When a nearest-neighbor F$_\text{O}$–Vac$_\text{O}$ pair in A-type lanthanum oxide (charge -2, spin 3/2, on the O site with 6 La at a mean 2.73 Å and the O site with 4 La at a mean 2.39 Å, about Cs symmetry, nucleus: La with 6 O at 2.31 to 2.73 Å and 1 F at 2.96 Å, 3.83 Å from the atom with the most spin) is calculated with DD-PBE0 on HSE06 geometries (remark: hardly checked against measurements for such a metal; the ground state is unsure; the orbital term is left out, and may be large; the isotropic part lacks core polarization), the A$_{iso}$(¹³⁹La) is 79.8 MHz and the axial component T of the ¹³⁹La A-tensor (A∥ = a$_{iso}$ + 2T) is 8.73 MHz.